{"formula": "CaTi₂Ga₄", "sg": "I4/mmm", "case": "(100) facet, t_film = 3.4 Å", "xc": "r²SCAN", "remark": "doubtful", "DOS within ~0.2 eV of EF [states/eV per atom]": 1.050}
{"formula": "SrPdAuAs₂", "case": "(100) thin film, around 9 Å in thickness, indices relative to the ordered structure's axes, outermost Au exchanged for Ag", "xc": "HSE", "DOS within ~0.2 eV of EF [states/eV per atom]": 0.312}
{"formula": "Ni₆Zn₂Ge", "sg": "P6̄2m", "case": "(101̄0) facet, t_film = 11.7 Å", "xc": "GGA-PBEsol", "DOS within ~0.2 eV of EF [states/eV per atom]": 0.854}
{"formula": "MnPd₂In", "sg": "Fm3̄m", "xc": "AM05", "DOS within ~0.2 eV of EF [states/eV per atom]": 0.481, "average Fermi velocity [10⁵ m/s]": 7.072, "spin polarization near the Fermi level [%]": -23.49, "maximum atom-resolved spin moment [Bohr magnetons]": 3.903, "experimental value": "ordered moment 4.3 μB (cubic, for Mn, 4.2 K)"}
{"formula": "NaCl-type scandium monoselenide", "case": "(110) facet, t_film = 9.5 Å", "xc": "r2SCAN+D3(BJ)", "DOS within ~0.2 eV of EF [states/eV per atom]": 0.730}
{"formula": "Pd₂AgCu₃", "case": "(101) thin film, ~8 Å slab cut parallel to the {310} planes of the cubic parent structure", "xc": "GGA-PBEsol", "DOS within ~0.2 eV of EF [states/eV per atom]": 0.374}
{"formula": "PdAgF4", "sg": "P21/c", "case": "(001) surface, 5.6 Å film", "xc": "r2SCAN+SOC", "remark": "doubtful: a missing or small moment may come from starting with too little spin, or none", "DOS within ~0.2 eV of EF [states/eV per atom]": 0.892}
{"formula": "TaTcIrAl", "sg": "F4̄3m", "case": "(110) facet, t_film = 8.7 Å", "xc": "GGA-PBEsol", "DOS within ~0.2 eV of EF [states/eV per atom]": 0.575}
{"formula": "Ti₆CN₂O₃", "sg": "C2/m", "case": "(100) facet, t_film = 12.8 Å", "xc": "HSE12", "DOS within ~0.2 eV of EF [states/eV per atom]": 0.323}
{"formula": "La₂Rh₂Bi", "sg": "P4/mbm", "case": "(100) facet, t_film = 11.5 Å", "xc": "GGA-PBEsol", "remark": "doubtful", "DOS within ~0.2 eV of EF [states/eV per atom]": 0.666}
{"formula": "Sc₂SiS", "sg": "R3̄m", "xc": "OFR2", "DOS within ~0.2 eV of EF [states/eV per atom]": 0.290, "average Fermi velocity [10⁵ m/s]": 4.537}
{"formula": "Sc₆NiZn₅", "sg": "Cmmm", "case": "(010) facet, t_film = 20.8 Å", "xc": "GGA-PBEsol", "DOS within ~0.2 eV of EF [states/eV per atom]": 0.817}
{"formula": "Y₃CoTe", "sg": "P2₁/m", "case": "(010) facet, t_film = 11.6 Å", "xc": "r²SCAN", "DOS within ~0.2 eV of EF [states/eV per atom]": 0.748}
{"formula": "Ba₃CaMg", "sg": "Cmcm", "xc": "r2SCAN+SOC", "DOS within ~0.2 eV of EF [states/eV per atom]": 1.439}
{"formula": "Sc₄AgZn₅", "sg": "P4/mmm", "case": "(110) facet, t_film = 6.9 Å", "xc": "r²SCAN", "DOS within ~0.2 eV of EF [states/eV per atom]": 0.831}
{"formula": "Ti₂TaMn", "sg": "P4/mmm", "xc": "HISS", "DOS within ~0.2 eV of EF [states/eV per atom]": 0.484, "average Fermi velocity [10⁵ m/s]": 4.544}
{"formula": "TiPt₂Al₄", "sg": "R3̄m", "case": "(0001) facet, t_film = 13.8 Å", "xc": "MVS", "DOS within ~0.2 eV of EF [states/eV per atom]": 0.349, "spin polarization near the Fermi level [%]": 43.85, "maximum atom-resolved spin moment [Bohr magnetons]": 0.600}
{"formula": "Nb₂CN", "sg": "P6̄m2", "case": "(112̄0) facet, t_film = 7.5 Å", "xc": "GGA-PBEsol", "DOS within ~0.2 eV of EF [states/eV per atom]": 0.729}
{"formula": "CoV", "sg": "Pm3̄m", "case": "(110) facet, t_film = 12.1 Å", "xc": "r²SCAN", "remark": "doubtful", "DOS within ~0.2 eV of EF [states/eV per atom]": 0.745, "spin polarization near the Fermi level [%]": 9.41, "maximum atom-resolved spin moment [Bohr magnetons]": 1.797}
{"formula": "PuSb", "sg": "Fm-3m", "case": "(001) surface, 15.4 Å film", "xc": "GGA-PBEsol", "DOS within ~0.2 eV of EF [states/eV per atom]": 4.818, "spin polarization near the Fermi level [%]": 97.45, "maximum atom-resolved spin moment [Bohr magnetons]": 4.907}
{"formula": "La8AgCu2", "sg": "C2/m", "case": "(110) surface, 14.8 Å film", "xc": "GGA-PBEsol", "DOS within ~0.2 eV of EF [states/eV per atom]": 1.198}
{"formula": "Ni2Zr2Ge3", "sg": "Cmcm", "case": "(010) surface, 8.5 Å film", "xc": "HSE", "DOS within ~0.2 eV of EF [states/eV per atom]": 0.363}
{"formula": "NbIr₈", "sg": "I4/mmm", "case": "(110) facet, t_film = 11.6 Å", "xc": "HSE", "DOS within ~0.2 eV of EF [states/eV per atom]": 0.802}
{"formula": "Rh2NiAl3", "sg": "P4/mmm", "case": "(110) surface, 6.3 Å film", "xc": "HSE", "DOS within ~0.2 eV of EF [states/eV per atom]": 0.257}